Relaxed structures from a DFT study of Gd on Al's site in In3AlAs4 (P-43m)

They can include metastable forms and reference structures, such as a clean host or a free molecule. Learned potentials proposed many of the starting structures, and made any amorphous part.

A periodic cell (Al5As24GdIn18), relaxed in r2SCAN+rVV10 with forces of up to 0.12 eV/Å left:
48
Lattice="-5.9727 -5.9727 5.9727 -5.9727 5.9727 5.9727 -5.9727 0 -11.9455" pbc="T T T"
As -7.369 1.392 -7.446
Gd -11.95 -5.93 -5.96
In -8.892 -2.918 -5.966
Al -5.945 0 -6.007
In -8.903 2.917 -5.985
As -4.571 1.46 -4.59
As -7.354 -1.38 -4.535
As -10.52 1.432 -4.546
As -10.341 -4.363 -4.362
In -3.049 0.008 -3.055
In -5.972 -2.979 -2.985
In -14.878 -0.017 -3.02
In -8.965 0.008 -3.001
In -11.933 -2.906 -2.919
In -11.952 2.915 -2.92
As -7.406 1.439 -1.457
As -10.509 -1.362 -1.382
As -4.526 -1.441 -1.442
As -13.391 1.387 -1.376
As -10.499 4.522 -1.438
Al -5.97 0.007 -0.063
In -8.962 -2.961 -0.003
In -8.961 2.967 0
Al -11.953 0.006 0.063
As -13.397 -1.44 1.44
As -7.414 -1.363 1.377
As -4.527 1.387 1.374
As -7.423 4.522 1.436
As -10.515 1.437 1.455
In -5.984 -2.905 2.911
In -5.965 2.921 2.916
In -11.951 -2.978 2.978
In -8.954 0.008 2.997
In -3.04 -0.019 3.018
In -14.87 0.009 3.057
As -7.565 -4.37 4.359
As -4.414 4.381 4.406
As -10.565 -1.382 4.532
As -7.398 1.434 4.539
As -4.57 -1.442 4.568
As -13.347 1.459 4.59
In -9.024 -2.926 5.956
Al -11.974 -0.003 6.007
Al -5.976 0.005 5.972
In -9.021 2.911 5.979
As -7.38 -1.445 7.374
As -10.55 1.387 7.445
As -7.543 4.365 7.544

A periodic cell (Al5As24GdIn18, charge +2), relaxed in r2SCAN+rVV10 with forces of up to 0.20 eV/Å left:
48
Lattice="-5.9727 -5.9727 5.9727 -5.9727 5.9727 5.9727 -5.9727 0 -11.9455" pbc="T T T"
In -9.012 -0.043 -8.88
As -7.334 1.361 -7.464
As -10.528 -1.424 -7.299
In -9.062 -3.225 -6.023
Al -6.011 -0.111 -5.976
Al -11.874 0.09 -5.927
In -8.742 2.904 -5.864
As -7.464 -1.565 -4.563
As -4.724 1.518 -4.637
As -10.437 1.472 -4.501
As -13.505 4.337 -4.267
In -3.156 0.235 -3.116
In -8.848 0.028 -3.023
In -14.8 0.089 -3.008
In -5.919 -2.925 -2.918
In -11.802 2.981 -2.855
In -12.107 -2.679 -2.706
As -4.401 -1.376 -1.357
As -10.384 -1.327 -1.373
As -13.248 1.418 -1.402
As -7.338 1.476 -1.419
As -10.394 4.592 -1.382
As -16.138 -1.26 -1.186
In -8.937 -3.024 -0.004
Al -5.944 0.04 -0.006
Al -11.873 0.028 0.074
In -8.889 2.987 0.065
As -16.628 0.62 0.618
As -7.413 -1.36 1.379
As -13.249 -1.428 1.483
As -4.479 1.436 1.462
As -10.477 1.494 1.491
As -7.409 4.617 1.566
In -15.049 -0.029 2.752
In -5.989 -2.814 2.971
In -8.876 0.101 3.003
In -5.875 2.973 2.968
In -11.868 -2.898 3.098
As -7.602 -4.248 4.385
As -13.456 1.434 4.429
As -10.491 -1.268 4.591
As -7.362 1.566 4.647
Gd -7.005 5.146 5.133
Al -12.067 0.029 5.949
In -9.043 -2.878 5.995
In -9.114 2.835 6.224
As -7.357 -1.405 7.357
As -10.689 1.336 7.539

A periodic cell (Al5As24GdIn18, charge +2, atomic moments summing to 1.1 μB), relaxed in r2SCAN+rVV10 with forces of up to 0.20 eV/Å left:
48
Lattice="-5.9727 -5.9727 5.9727 -5.9727 5.9727 5.9727 -5.9727 0 -11.9455" pbc="T T T"
In -8.941 -0.038 -8.857
As -7.36 1.426 -7.402
As -10.527 -1.407 -7.31
Al -6.004 -0.053 -5.983
In -8.979 -3.052 -5.898
Al -11.919 0.088 -5.932
In -8.859 2.934 -5.905
As -10.679 -4.692 -4.711
As -4.692 1.575 -4.653
As -13.32 -1.394 -4.556
As -7.395 -1.462 -4.494
As -10.462 1.449 -4.488
As -13.373 4.446 -4.336
In -11.905 -3.061 -3.064
In -3.156 0.267 -3.123
In -14.824 -0.017 -2.956
In -8.91 0.012 -2.956
In -11.833 2.95 -2.86
As -10.524 -1.428 -1.484
As -16.298 -1.507 -1.434
As -4.406 -1.418 -1.408
As -13.356 1.439 -1.371
As -7.356 1.474 -1.405
As -10.428 4.578 -1.368
In -8.952 -2.9 -0.017
Al -11.919 -0.019 0.001
Al -5.936 -0.005 -0.042
In -8.904 2.993 0.085
As -4.39 1.331 1.342
As -7.409 -1.337 1.427
As -10.506 1.431 1.429
As -13.373 -1.368 1.451
As -7.393 4.578 1.592
In -14.975 0.087 2.942
In -5.723 2.86 2.862
In -11.961 -2.882 3.04
In -5.982 -2.85 2.994
In -8.926 0.114 3.029
In -11.874 2.991 3.025
As -7.502 -4.327 4.478
As -10.539 -1.3 4.576
As -13.398 1.484 4.557
As -7.354 1.585 4.59
Gd -7.072 4.919 4.879
In -8.997 -2.84 5.977
Al -12.03 0.025 6.016
In -9.089 2.839 6.224
As -10.629 1.341 7.574

A periodic cell (Al5As24GdIn18, charge +4), relaxed in r2SCAN+rVV10 with forces of up to 0.19 eV/Å left:
48
Lattice="-5.9727 -5.9727 5.9727 -5.9727 5.9727 5.9727 -5.9727 0 -11.9455" pbc="T T T"
As -7.258 -1.374 -10.343
In -8.915 -0.004 -8.87
As -7.332 1.418 -7.405
As -10.527 -1.379 -7.343
In -9.11 -3.145 -6.039
Al -6.022 -0.079 -5.919
Al -11.854 0.128 -5.919
In -8.794 2.926 -5.833
As -13.313 -1.384 -4.593
As -4.711 1.583 -4.638
As -7.503 -1.547 -4.542
As -10.454 1.486 -4.447
In -3.171 0.316 -3.096
In -14.836 0.031 -2.983
In -8.85 0.057 -2.991
In -5.954 -2.941 -2.939
In -11.832 3.006 -2.835
In -12.112 -2.643 -2.688
As -4.409 -1.391 -1.398
As -10.385 -1.305 -1.356
As -13.327 1.427 -1.393
As -7.317 1.489 -1.407
As -10.44 4.564 -1.301
As -16.241 -1.305 -1.197
In -8.91 -2.981 -0.004
Al -5.931 0.013 -0.025
Al -11.857 0.091 0.069
In -8.861 2.99 0.085
As -16.634 0.431 0.603
As -13.259 -1.381 1.446
As -7.423 -1.332 1.397
As -4.39 1.365 1.381
As -10.472 1.518 1.503
As -7.389 4.648 1.58
In -5.914 2.803 2.788
In -15.023 -0.122 2.896
In -6.015 -2.79 2.974
In -8.911 0.105 3.021
In -11.9 -2.855 3.097
As -7.4 -4.345 4.517
As -13.441 1.425 4.47
As -10.468 -1.295 4.608
As -7.356 1.579 4.638
Gd -7.175 4.881 4.817
In -8.961 -2.897 5.974
Al -11.998 0.056 5.975
In -9.092 2.884 6.24
As -10.643 1.39 7.58

A periodic cell (Al5As24GdIn18, charge -2), relaxed in r2SCAN+rVV10 with forces of up to 0.11 eV/Å left:
48
Lattice="-5.9727 -5.9727 5.9727 -5.9727 5.9727 5.9727 -5.9727 0 -11.9455" pbc="T T T"
As -7.352 1.368 -7.497
As -10.462 4.484 -7.395
In -8.877 -2.803 -5.99
Al -11.926 0.06 -5.954
Al -5.892 0.051 -5.991
In -8.825 2.965 -6.027
Gd -11.626 -5.546 -5.625
As -7.281 -1.325 -4.537
As -10.5 1.496 -4.538
As -13.377 4.46 -4.481
As -9.938 -3.969 -3.967
In -3.053 -0.03 -3.077
In -8.986 -0.023 -3.021
In -6.098 -3.044 -2.874
In -11.959 -2.809 -2.9
In -12.015 2.918 -2.855
As -7.398 1.419 -1.452
As -4.559 -1.436 -1.44
As -10.513 -1.316 -1.315
As -13.455 1.356 -1.334
As -10.513 4.444 -1.296
In -8.846 -3.023 -0.136
Al -5.953 0.027 -0.022
Al -11.929 0.058 0.121
In -8.891 2.956 0.063
As -10.462 -4.473 1.36
As -7.408 -1.386 1.379
As -4.524 1.441 1.41
As -7.342 4.555 1.439
As -13.262 -1.476 1.472
As -10.511 1.496 1.525
In -15.62 -0.678 2.339
In -6.039 -2.972 2.939
In -3.017 -0.07 2.947
In -11.875 -3.011 3.018
In -8.973 -0.018 2.993
In -5.935 2.987 3
As -7.508 -4.528 4.422
As -13.549 1.204 4.384
As -4.602 -1.409 4.528
As -7.408 1.441 4.538
As -10.541 -1.383 4.589
In -8.963 -2.972 5.916
Al -12.006 0.114 5.946
In -8.966 2.998 5.989
As -7.404 -1.398 7.365
As -10.522 1.437 7.415
In -8.99 -0.053 8.947

A periodic cell (Al5As24GdIn18, charge -2, atomic moments summing to 1 μB), relaxed in r2SCAN+rVV10 with forces of up to 0.17 eV/Å left:
48
Lattice="-5.9727 -5.9727 5.9727 -5.9727 5.9727 5.9727 -5.9727 0 -11.9455" pbc="T T T"
As -7.416 1.355 -7.404
In -8.893 -2.828 -6.093
Al -5.891 0.064 -5.972
In -8.946 2.964 -6.031
Gd -11.438 -5.483 -5.439
As -7.337 -1.318 -4.596
As -10.511 1.439 -4.552
As -13.36 4.516 -4.547
As -9.741 -3.849 -3.871
In -12.147 -3.065 -3.153
In -6.109 -3.005 -2.98
In -9.027 -0.076 -2.999
In -2.97 -0.02 -2.97
In -12.016 2.935 -2.993
In -5.968 2.92 -2.999
As -4.59 -1.458 -1.456
As -10.687 -1.443 -1.478
As -7.442 1.39 -1.455
As -13.411 1.392 -1.397
As -10.553 4.458 -1.388
In -8.993 -2.959 -0.137
Al -11.935 0.026 0.041
Al -5.966 0.013 -0.022
In -8.948 2.956 0.023
As -10.429 -4.517 1.413
As -13.328 -1.498 1.402
As -7.46 -1.399 1.356
As -4.505 1.419 1.388
As -7.383 4.516 1.435
As -10.541 1.46 1.476
In -6.097 -2.992 2.93
In -14.945 -0.201 2.974
In -2.996 -0.079 2.954
In -9 -0.019 2.986
In -5.932 2.954 2.966
As -7.379 -4.573 4.547
As -10.567 -1.441 4.535
As -4.645 -1.412 4.49
As -7.427 1.44 4.511
As -13.384 1.315 4.576
As -4.574 4.519 4.569
In -8.945 -2.992 5.888
Al -11.921 0.002 6.024
Al -5.995 0.053 5.962
In -8.971 2.999 5.977
As -7.484 -1.334 7.328
As -10.518 1.451 7.432
In -9.012 -0.036 8.992

A periodic cell (Al5As24GdIn18, charge -4), relaxed in r2SCAN+rVV10 with forces of up to 0.18 eV/Å left:
48
Lattice="-5.9727 -5.9727 5.9727 -5.9727 5.9727 5.9727 -5.9727 0 -11.9455" pbc="T T T"
As -7.372 1.43 -7.476
In -9.614 -3.427 -6.279
In -8.967 2.954 -6.059
Al -5.983 0.017 -5.953
Gd -11.449 -5.496 -5.085
As -7.562 -1.504 -4.822
As -4.433 1.38 -4.587
As -10.509 1.442 -4.528
As -9.71 -3.863 -3.565
In -12.095 -2.875 -3.125
In -6.155 -2.885 -3.066
In -8.918 -0.1 -3.077
In -12.009 2.941 -2.971
In -14.919 0.015 -2.862
In -2.86 0.026 -2.924
As -4.597 -1.415 -1.482
As -10.617 -1.339 -1.468
As -7.39 1.411 -1.499
As -10.545 4.488 -1.399
As -16.51 -1.331 -1.283
As -13.358 1.46 -1.328
In -9.031 -3.094 -0.299
Al -5.978 0.024 -0.019
Al -11.901 0.065 0.046
In -8.945 2.945 -0.026
As -13.223 -1.568 1.348
As -7.52 -1.439 1.258
As -4.528 1.454 1.407
As -7.368 4.5 1.407
As -10.529 1.502 1.5
In -8.943 0.002 2.938
In -2.974 -0.037 2.946
In -11.823 -3.049 2.95
In -6.139 -2.894 2.959
In -14.837 -0.289 2.952
In -5.87 3.061 3.035
As -10.475 -1.432 4.524
As -4.669 -1.286 4.467
As -13.253 1.276 4.514
As -7.431 1.501 4.498
As -7.232 -4.584 4.651
In -8.907 -3.039 5.88
Al -11.866 -0.021 6.032
Al -6.016 0.108 5.953
In -9.082 2.945 5.966
As -7.538 -1.279 7.314
As -7.465 4.445 7.387
As -10.564 1.442 7.516

A periodic cell (Al5As24GdIn18, charge -4, atomic moments summing to 1 μB), relaxed in r2SCAN+rVV10:
48
Lattice="-5.9727 -5.9727 5.9727 -5.9727 5.9727 5.9727 -5.9727 0 -11.9455" pbc="T T T"
As -7.461 1.249 -7.48
Gd -11.09 -5.102 -6.762
Al -5.917 0.018 -6.034
In -8.949 2.775 -5.965
In -8.786 -2.848 -5.849
As -4.553 1.432 -4.548
As -10.67 1.46 -4.475
As -7.274 -1.309 -4.435
As -10.236 -4.291 -4.233
In -12.495 3.237 -3.344
In -14.843 -0.156 -3.056
In -3.08 -0.092 -2.97
In -9.061 0.026 -2.995
In -6.01 2.967 -2.962
In -11.997 -3.001 -2.856
In -5.955 -2.986 -2.858
As -10.678 4.402 -1.508
As -13.441 1.383 -1.377
As -7.464 1.425 -1.426
As -4.462 -1.545 -1.27
As -10.588 -1.373 -1.34
Al -5.937 0.029 -0.086
In -8.991 -2.955 0.019
In -9.09 2.956 0.003
Al -12.081 -0.015 0.096
As -0.758 -0.674 0.724
As -7.469 -1.269 1.341
As -13.463 -1.514 1.467
As -4.487 1.259 1.453
As -10.604 1.388 1.504
As -7.475 4.414 1.479
In -2.708 -0.485 2.663
In -6.095 -2.863 2.836
In -5.985 2.785 2.957
In -14.944 -0.087 3.136
In -8.995 0.02 3.092
As -7.651 -4.329 4.307
As -4.397 4.252 4.394
As -4.543 -1.527 4.544
As -10.616 -1.405 4.605
As -13.381 1.399 4.658
As -7.479 1.45 4.669
Al -5.941 -0.038 5.928
In -9.074 -3.011 6.012
Al -12.016 -0.033 6.138
In -8.62 3.22 6.501
As -7.335 -1.523 7.336
As -10.56 1.371 7.49

A periodic cell (Al5As24GdIn18, charge -3, atomic moments summing to 0.5 μB), relaxed in r2SCAN+rVV10 with forces of up to 0.17 eV/Å left:
48
Lattice="-5.9727 -5.9727 5.9727 -5.9727 5.9727 5.9727 -5.9727 0 -11.9455" pbc="T T T"
As -7.381 1.33 -7.44
As -10.519 4.548 -7.306
In -8.889 -2.813 -6.007
Al -5.894 0.05 -5.965
Al -11.949 0.089 -5.963
In -8.826 2.979 -6.033
Gd -11.577 -5.333 -5.513
As -7.296 -1.328 -4.54
As -10.491 1.49 -4.543
As -13.31 4.499 -4.52
As -9.706 -3.924 -3.83
In -12.033 -3.004 -3.083
In -3.046 -0.045 -3.067
In -9.024 -0.063 -3.013
In -6.113 -3.052 -2.888
In -12.021 2.912 -2.878
In -5.913 2.956 -2.947
As -7.416 1.396 -1.462
As -4.571 -1.452 -1.435
As -10.625 -1.411 -1.417
As -13.451 1.36 -1.349
As -10.525 4.442 -1.301
In -8.892 -3.002 -0.164
Al -5.949 0.037 -0.021
Al -11.924 0.033 0.084
In -8.887 2.957 0.051
As -10.453 -4.474 1.382
As -7.445 -1.371 1.353
As -4.499 1.436 1.403
As -7.332 4.535 1.443
As -13.262 -1.471 1.476
As -10.516 1.487 1.498
In -15.621 -0.664 2.332
In -6.076 -2.952 2.919
In -2.987 -0.095 2.929
In -9.001 -0.022 2.996
In -5.886 3.001 3.018
As -7.475 -4.552 4.416
As -13.524 1.203 4.428
As -4.626 -1.41 4.523
As -7.413 1.447 4.51
As -10.53 -1.416 4.606
In -8.898 -2.992 5.93
Al -11.977 0.097 5.97
In -8.934 3.017 5.997
As -7.434 -1.33 7.37
As -10.522 1.475 7.419
In -9.04 -0.041 8.982

A periodic cell (Al5As24GdIn18, charge -3, atomic moments summing to 1.5 μB), relaxed in r2SCAN+rVV10:
48
Lattice="-5.9727 -5.9727 5.9727 -5.9727 5.9727 5.9727 -5.9727 0 -11.9455" pbc="T T T"
As -7.428 1.351 -7.356
In -9.138 -3.125 -6.201
In -8.959 2.985 -6.023
Al -5.937 0.016 -5.921
Gd -11.412 -5.376 -5.371
As -7.448 -1.453 -4.709
As -4.471 1.436 -4.552
As -10.498 1.45 -4.537
As -9.719 -3.745 -3.724
In -12.176 -3.069 -3.112
In -6.143 -2.988 -3.005
In -9.002 -0.126 -3.046
In -2.964 -0.023 -2.973
In -5.952 2.944 -3
In -11.984 2.983 -3.005
In -14.93 -0.033 -2.935
As -4.606 -1.452 -1.464
As -10.66 -1.446 -1.466
As -7.44 1.387 -1.485
As -16.504 -1.391 -1.372
As -13.3 1.377 -1.431
As -10.547 4.477 -1.363
In -8.987 -3.011 -0.162
Al -11.884 0.024 0.05
Al -5.973 0.025 -0.028
In -8.944 2.945 0.014
As -7.469 -1.409 1.329
As -13.303 -1.487 1.393
As -4.51 1.431 1.394
As -7.373 4.508 1.432
As -10.52 1.467 1.502
In -6.091 -2.952 2.943
In -15.027 -0.204 2.893
In -2.977 -0.058 2.959
In -8.965 -0.016 2.99
In -5.896 2.992 3.001
As -7.368 -4.568 4.53
As -10.543 -1.433 4.544
As -4.656 -1.352 4.477
As -13.378 1.274 4.541
As -7.42 1.468 4.522
In -8.931 -3.003 5.885
Al -11.912 0.012 6.029
Al -5.986 0.082 5.966
In -8.996 2.999 5.993
As -7.469 -1.335 7.31
As -7.388 4.54 7.378
As -10.52 1.443 7.465

A periodic cell (Al5As24GdIn18, charge +1, atomic moments summing to 0.5 μB), relaxed in r2SCAN+rVV10 with forces of up to 0.13 eV/Å left:
48
Lattice="-5.9727 -5.9727 5.9727 -5.9727 5.9727 5.9727 -5.9727 0 -11.9455" pbc="T T T"
In -8.934 -0.02 -8.854
As -7.344 1.435 -7.407
As -10.533 -1.389 -7.343
Al -5.994 -0.056 -5.99
Al -11.934 0.086 -5.96
In -9.019 -3.02 -5.909
In -8.854 2.922 -5.904
As -10.62 -4.659 -4.649
As -13.334 -1.379 -4.564
As -4.671 1.549 -4.643
As -7.397 -1.457 -4.5
As -10.475 1.443 -4.5
As -13.369 4.455 -4.331
In -11.906 -3.029 -3.074
In -3.13 0.254 -3.099
In -14.829 0 -2.956
In -8.918 0.016 -2.963
In -11.851 2.933 -2.854
As -16.277 -1.529 -1.456
As -10.528 -1.415 -1.473
As -4.406 -1.427 -1.406
As -13.37 1.448 -1.36
As -7.364 1.467 -1.405
As -10.43 4.551 -1.365
In -8.962 -2.909 -0.021
Al -11.945 -0.018 0.009
Al -5.936 -0.007 -0.049
In -8.907 2.993 0.093
As -4.403 1.331 1.339
As -7.413 -1.339 1.412
As -10.511 1.426 1.432
As -13.373 -1.389 1.466
As -7.39 4.57 1.589
In -5.732 2.861 2.874
In -11.957 -2.907 3.029
In -5.984 -2.851 2.971
In -14.983 0.054 2.956
In -8.928 0.102 3.03
In -11.881 2.994 3.019
As -7.493 -4.316 4.478
As -10.546 -1.317 4.565
As -13.4 1.476 4.552
As -7.371 1.587 4.581
Gd -7.014 4.956 4.93
In -9.002 -2.844 5.981
Al -12.03 0.015 6.008
In -9.063 2.868 6.249
As -10.63 1.341 7.549

A periodic cell (Al5As24GdIn18, charge +3, atomic moments summing to 0.6 μB), relaxed in r2SCAN+rVV10 with forces of up to 0.14 eV/Å left:
48
Lattice="-5.9727 -5.9727 5.9727 -5.9727 5.9727 5.9727 -5.9727 0 -11.9455" pbc="T T T"
In -8.967 -0.03 -8.868
As -7.345 1.394 -7.429
As -10.53 -1.405 -7.314
In -9.066 -3.171 -6.021
Al -6.009 -0.092 -5.957
Al -11.863 0.113 -5.919
In -8.771 2.941 -5.848
As -13.324 -1.388 -4.584
As -4.715 1.558 -4.643
As -7.464 -1.549 -4.55
As -10.435 1.481 -4.478
As -13.358 4.47 -4.314
In -3.16 0.291 -3.113
In -14.824 0.047 -2.969
In -8.843 0.043 -3.008
In -5.925 -2.94 -2.928
In -11.798 2.988 -2.836
In -12.105 -2.678 -2.708
As -4.394 -1.386 -1.378
As -10.382 -1.322 -1.377
As -13.282 1.423 -1.394
As -7.325 1.482 -1.41
As -10.401 4.592 -1.353
As -16.222 -1.253 -1.154
In -8.916 -2.998 -0.009
Al -5.932 0.026 -0.016
Al -11.861 0.048 0.07
In -8.871 2.999 0.071
As -16.642 0.601 0.629
As -7.41 -1.347 1.391
As -4.422 1.397 1.415
As -13.25 -1.4 1.475
As -10.467 1.505 1.486
As -7.395 4.637 1.577
In -15.049 -0.042 2.791
In -5.886 2.88 2.868
In -5.999 -2.806 2.976
In -8.888 0.107 3.008
In -11.884 -2.879 3.097
As -13.446 1.427 4.446
As -7.485 -4.311 4.465
As -10.473 -1.283 4.596
As -7.356 1.578 4.644
Gd -7.144 4.97 4.94
In -8.99 -2.884 5.981
Al -12.028 0.042 5.958
In -9.096 2.854 6.253
As -10.662 1.355 7.568

A periodic cell (Al11As48GdIn36), relaxed in r2SCAN+rVV10:
96
Lattice="5.9727 11.9455 5.9727 5.9727 5.9727 -11.9455 -5.9727 11.9455 -5.9727" pbc="T T T"
Gd 0.015 17.91 -17.901
In -0.002 14.877 -14.866
As 1.435 16.495 -13.373
In 2.938 9.02 -11.948
Al 0.016 11.953 -11.938
In -2.983 14.934 -11.929
In 2.994 14.937 -11.944
Al 0.006 17.921 -11.944
In 2.992 20.917 -11.933
As 4.55 10.52 -10.511
As 1.441 13.379 -10.516
As -1.421 16.496 -10.514
As 4.554 16.487 -10.514
As 1.434 19.351 -10.516
As 4.552 22.477 -10.51
In 0.02 8.96 -8.959
In -2.92 11.944 -9.014
In 2.992 11.95 -8.956
In 0.005 14.927 -8.965
In 5.978 14.93 -8.952
In 2.999 17.922 -8.964
In 0.005 20.908 -8.956
In 5.975 20.911 -8.957
In 2.933 5.971 -8.893
In 5.984 9.031 -8.886
In 2.988 23.893 -8.949
As 4.549 7.407 -7.398
As 1.434 10.523 -7.396
As -1.424 13.38 -7.399
As 4.544 13.376 -7.394
As 1.444 16.479 -7.42
As 7.41 16.488 -7.398
As 4.557 19.346 -7.403
As 1.431 22.463 -7.393
As 7.38 22.504 -7.417
As 4.531 25.291 -7.354
As 7.414 10.572 -7.346
Al 0.007 5.981 -5.958
In -2.919 8.906 -5.977
In 2.982 8.954 -5.969
Al 0.004 11.948 -5.969
In 2.992 14.935 -5.968
In 8.897 14.868 -5.959
In -2.912 15.003 -5.963
Al 0.034 17.921 -6.005
Al 5.984 17.918 -5.97
In 3.008 20.915 -5.979
Al 5.942 11.948 -5.939
As 1.465 19.319 -4.59
As 4.598 22.451 -4.571
As 1.43 7.406 -4.533
As -1.427 10.523 -4.54
As 4.527 10.506 -4.531
As 7.355 13.345 -4.508
As 1.431 13.378 -4.54
As -1.373 16.545 -4.534
As 4.555 16.491 -4.544
As 7.416 19.347 -4.544
As -4.375 13.557 -4.376
As 10.35 16.323 -4.373
In 0 3.048 -3.038
In -2.982 5.989 -2.984
In 2.992 5.977 -2.983
In 0.002 8.965 -2.981
In 2.983 11.949 -2.976
In 0.013 14.944 -2.982
In 5.968 14.944 -2.966
In -2.976 17.93 -2.978
In 2.999 17.92 -2.987
In 0.015 20.843 -3.05
In -2.927 11.962 -2.928
As 1.599 22.299 -1.596
As 1.437 4.546 -1.425
As -1.421 7.404 -1.422
As 4.552 7.403 -1.43
As 1.432 10.514 -1.42
As -1.39 13.396 -1.391
As 4.544 13.373 -1.417
As 1.437 16.504 -1.423
As 7.375 16.479 -1.376
As 4.593 19.32 -1.444
As -1.42 19.359 -1.422
Al 0.006 5.971 0.004
In 2.995 8.957 0.004
Al 0.007 11.939 0.006
Al 5.977 11.945 0.009
In 2.99 14.937 0.001
Al 0.008 17.927 0.006
As 1.433 7.4 1.432
As 4.549 10.516 1.435
As 1.405 13.388 1.404
As 7.404 13.375 1.44
As 4.529 16.532 1.405
As 1.434 19.362 1.432
In 2.942 11.953 2.94
As 4.4 13.534 4.397

A periodic cell (Al5As24GdIn18), relaxed in HSE06:
48
Lattice="-5.9727 -5.9727 5.9727 -5.9727 5.9727 5.9727 -5.9727 0 -11.9455" pbc="T T T"
As -7.374 1.395 -7.444
Gd -11.953 -5.936 -5.961
In -8.891 -2.916 -5.964
Al -5.946 0.005 -6.004
In -8.901 2.914 -5.98
As -4.566 1.462 -4.586
As -7.353 -1.381 -4.534
As -10.514 1.428 -4.541
As -10.327 -4.351 -4.349
In -3.048 0.002 -3.058
In -5.971 -2.978 -2.983
In -14.879 -0.018 -3.02
In -8.96 0.004 -2.996
In -11.935 -2.908 -2.92
In -11.945 2.914 -2.92
As -7.403 1.443 -1.457
As -10.51 -1.368 -1.385
As -4.529 -1.438 -1.443
As -13.392 1.395 -1.381
As -10.5 4.524 -1.435
Al -5.97 0.01 -0.057
In -8.961 -2.962 -0.003
In -8.961 2.967 -0.003
Al -11.953 0.009 0.057
As -13.392 -1.44 1.44
As -7.413 -1.368 1.381
As -4.527 1.396 1.378
As -7.421 4.52 1.431
As -10.516 1.442 1.453
In -5.982 -2.907 2.912
In -5.972 2.918 2.918
In -11.948 -2.977 2.979
In -8.96 0.004 2.994
In -3.042 -0.019 3.018
In -14.869 0.003 3.056
As -7.584 -4.356 4.344
As -4.396 4.361 4.391
As -10.564 -1.383 4.534
As -7.405 1.429 4.536
As -4.567 -1.44 4.566
As -13.351 1.461 4.585
In -9.025 -2.92 5.955
Al -11.974 0.002 6.004
Al -5.975 0.006 5.972
In -9.023 2.911 5.972
As -7.382 -1.441 7.377
As -10.546 1.393 7.441
As -7.562 4.347 7.561

A periodic cell (Al5As24GdIn18, charge +2), relaxed in HSE06 with forces of up to 0.15 eV/Å left:
48
Lattice="-5.9727 -5.9727 5.9727 -5.9727 5.9727 5.9727 -5.9727 0 -11.9455" pbc="T T T"
In -8.954 -0.022 -8.895
As -7.372 1.408 -7.409
As -10.535 -1.399 -7.335
In -8.926 -2.963 -5.953
Al -5.981 -0.032 -5.988
Al -11.928 0.081 -5.933
In -8.882 2.923 -5.927
As -10.525 -4.534 -4.522
As -7.373 -1.434 -4.492
As -10.471 1.444 -4.493
As -13.422 4.393 -4.329
In -3.146 0.234 -3.126
In -11.979 -2.962 -2.999
In -14.846 -0.012 -2.966
In -8.923 0.015 -2.96
In -11.849 2.929 -2.868
As -10.516 -1.407 -1.455
As -16.308 -1.504 -1.441
As -4.425 -1.412 -1.424
As -13.37 1.416 -1.361
As -7.37 1.471 -1.413
As -10.438 4.545 -1.364
In -8.945 -2.909 -0.021
Al -11.924 -0.011 0.034
Al -5.946 -0.003 -0.046
In -8.912 2.972 0.088
As -10.633 -4.403 1.323
As -4.409 1.341 1.33
As -13.378 -1.41 1.442
As -7.409 -1.346 1.418
As -10.503 1.432 1.455
As -7.388 4.571 1.588
In -5.719 2.871 2.872
In -11.955 -2.902 3.032
In -5.988 -2.86 2.989
In -14.909 0.007 2.997
In -8.931 0.082 3.028
In -11.888 2.989 3.018
As -7.509 -4.337 4.467
As -10.548 -1.316 4.568
As -13.383 1.48 4.564
As -7.351 1.565 4.565
Gd -7.037 4.938 4.898
In -9.008 -2.853 5.961
Al -12.013 0.024 6.018
In -9.115 2.818 6.125
As -7.38 -1.391 7.374
As -10.62 1.36 7.565

A periodic cell (Al5As24GdIn18, charge +4), relaxed in HSE06 with forces of up to 0.11 eV/Å left:
48
Lattice="-5.9727 -5.9727 5.9727 -5.9727 5.9727 5.9727 -5.9727 0 -11.9455" pbc="T T T"
In -8.874 0.004 -9.002
As -7.277 1.357 -7.482
As -10.512 -1.353 -7.385
As -10.327 4.435 -7.197
In -8.644 -2.61 -6.136
Al -5.899 0.011 -5.963
Al -11.875 0.105 -5.894
In -8.74 2.817 -5.879
As -13.382 -1.327 -4.53
As -10.429 1.452 -4.467
As -7.263 -1.337 -4.396
As -13.138 4.409 -4.355
In -3.222 0.357 -3.207
In -14.971 0.053 -2.902
In -8.862 0.101 -2.923
In -12.156 -2.59 -2.66
In -11.805 2.829 -2.74
As -4.371 -1.348 -1.393
As -7.315 1.511 -1.366
As -10.411 -1.268 -1.344
As -13.419 1.383 -1.276
As -10.43 4.488 -1.286
In -8.874 -2.921 -0.036
Al -5.908 0.044 -0.007
Al -11.865 0.075 0.136
In -8.815 3.004 0.159
As -17.212 -0.128 0.721
As -10.679 -4.275 1.274
As -13.286 -1.444 1.43
As -7.374 -1.321 1.388
As -4.4 1.429 1.381
As -10.445 1.506 1.517
As -7.369 4.662 1.633
In -15.042 -0.246 2.873
In -5.817 2.869 2.938
In -5.999 -2.827 2.958
In -8.909 0.043 3.012
In -11.907 -2.861 3.115
In -11.858 2.978 3.104
As -7.619 -4.233 4.359
As -13.509 1.418 4.424
As -10.528 -1.251 4.607
As -7.343 1.495 4.586
Gd -7.215 5.059 4.762
In -9.009 -2.814 5.972
Al -12.06 0.082 5.971
In -9.047 2.812 6.084
As -10.624 1.424 7.525
